DFT results

DFT-HSE06 predicts that YGe2NbO6 (010) (space group Amm2) (d_slab = 12.4 Å) has an EA of 2.95 eV.
DFT-r2SCAN gives the (100) surface of HgSe (space group Pmn21) (7.9 Å film) (remark: doubtful: a label or description may not fit the structure that was computed) an EA of 4.56 eV.
DFT-r2SCAN predicts that Pb5SSe3Te (010) (space group Cm) (d_slab = 6.5 Å) has an EA of 3.88 eV.
PBEsol+D3 gives the (11-20) surface of CsZnAs (space group P-6m2) (8.4 Å film) an EA of 1.71 eV.
HISS predicts that the (101) surface of tetragonal scheelite BiVO4 (space group I41/a) (9.3 Å film) has an EA of 3.00 eV.
EV93 gives VY2AsO8 (100) (space group I-4m2) (d_slab = 7.1 Å) an EA of 3.24 eV.
DFT-r2SCAN predicts that TaBa2RbO5 (100) (space group Immm) (d_slab = 8.1 Å) has an EA of 0.67 eV.
rVV10 gives a 2D slab of Mo2S3Se (space group Pmc2_1) (4L) (remark: doubtful) an EA of 5.73 eV.
DFT-r2SCAN predicts that the (100) surface of Hg5Se2Te3 (space group I-4m2) (9.0 Å film) has an EA of 4.46 eV.
DFT-r2SCAN gives LaK3Br6 (11-20) (space group R-3) (d_slab = 16.5 Å) an EA of 2.91 eV.
DFT-r2SCAN predicts that CsGeTaS5 (100) (space group P-1) (d_slab = 13.2 Å) has an EA of 3.79 eV.
r²SCAN+D3(BJ) predicts that a 2D slab of TiHf4SSe9 (space group Cm) (2L) has an EA of 5.37 eV.
DFT (LDA) gives KRb4H5 (11-20) (space group R-3m) (d_slab = 4.1 Å) an EA of 0.31 eV.
DFT-r2SCAN predicts that ZnHg2STe2 (11-20) (space group P3m1) (d_slab = 6.5 Å) has an EA of 4.23 eV.
DFT-HSE06 predicts that Te (010) (space group P2_12_12_1) (d_slab = 4.2 Å) has an EA of 4.23 eV. When Te (P3121) is measured, the electron affinity is 4.6 eV.
DFT (LDA) gives Sn2BaTe3 (010) (space group C2/c) (d_slab = 9.9 Å) an EA of 3.45 eV.